First-principles data

crystal	symmetry	system	functional	density of states within about 0.2 eV of the Fermi energy [states/eV per atom]
Si3C2Ge	Imm2	+1.6% uniaxial strain along [100]	revPBE	0.128